15R-silicon carbide, +0.75% (0001) biaxial strain; Tersoff (force field); energy relative to the unstrained cell 2.109 meV/atom; mean in-plane stress, positive in tension 4.307 GPa
monoclinic SnIn2CdSb4 [Cm, #8], +0.75% (001) biaxial strain; PET-OMAD-S (machine-learned potential); energy relative to the unstrained cell 0.888 meV/atom; mean in-plane stress, positive in tension 0.530 GPa
ordered In0.5Ga0.5S0.25Se0.75, freestanding sheet, ε_biax = +1.2% in plane; PET-OMat-S (machine-learned potential); energy relative to the unstrained cell 2.204 meV/atom; mean in-plane stress, positive in tension 0.861 N/m
trigonal titania (TiO2) [P3121, #152], +0.8% strain applied along the [1-100] axis; PBEsol; energy relative to the unstrained cell 0.140 meV/atom; uniaxial stress, positive in tension 0.389 GPa
tetragonal RuTiSr2O6 [P4/mmm, #123], -0.75% (001) biaxial strain; SevenNet-0 (machine-learned potential); energy relative to the unstrained cell 1.205 meV/atom; mean in-plane stress, positive in tension -2.114 GPa
t-zirconium dioxide, +2% axial strain along [001] at fixed cross-section; CHGNet 0.3.0 (machine-learned potential); energy relative to the unstrained cell 2.819 meV/atom; uniaxial stress, positive in tension 4.074 GPa
rhombohedral AlInNSb [R3m, #160], applied [0001]–[1-100] shear of +1.5%; PET-OMAD-S (machine-learned potential); energy relative to the unstrained cell 0.405 meV/atom; shear stress 0.382 GPa
tetragonal PTO [P4mm, #99], +0.75% strain applied along the [110] axis; revPBE; energy relative to the unstrained cell 0.405 meV/atom; uniaxial stress, positive in tension 1.225 GPa
monoclinic Ge3Sc2Se3Te3 [C2/m, #12], +1.6% strain applied along the [001] axis; PET-OMat-S (machine-learned potential); energy relative to the unstrained cell 1.279 meV/atom; uniaxial stress, positive in tension 0.983 GPa
fluorite-type lead(II) fluoride, +1.5% (111) biaxial strain; PBEsol; energy relative to the unstrained cell 2.175 meV/atom; mean in-plane stress, positive in tension 1.408 GPa
epsilon-SnAg3, +0.75% (001) biaxial strain; PET-OMAD-S (machine-learned potential); energy relative to the unstrained cell 0.537 meV/atom; mean in-plane stress, positive in tension 0.536 GPa
WAsBr, sheet, +0.5% biaxial strain in its plane; SCAN; energy relative to the unstrained cell 0.420 meV/atom; mean in-plane stress, positive in tension 0.633 N/m
O3-RhNaO2, -0.75% (0001) biaxial strain; PBE; energy relative to the unstrained cell 1.143 meV/atom; mean in-plane stress, positive in tension -2.183 GPa
ZnGeN2 [R3m], -2% uniaxial strain along [0001]; PBEsol; energy relative to the unstrained cell 4.245 meV/atom; uniaxial stress, positive in tension -5.756 GPa
GeS, sheet, -0.75% uniaxial strain along a shortest lattice vector; SevenNet-0 (machine-learned potential); energy relative to the unstrained cell 0.096 meV/atom; uniaxial stress, positive in tension -0.097 N/m
cubic tungsten(VI) oxide (WO3) [Pm-3m, #221], -3% strain applied along the [110] axis; MACE-MPA-0 (machine-learned potential); energy relative to the unstrained cell 8.230 meV/atom; uniaxial stress, positive in tension -5.945 GPa